formula & symmetry & method & cell volume per atom [Å^3/atom] \\
\hline
CaMg6VO8 & P4/mmm & r²SCAN+U & 10.1 \\
Sr2NiAu & Amm2, no. 38 & DFT-r2SCAN & 27.7 \\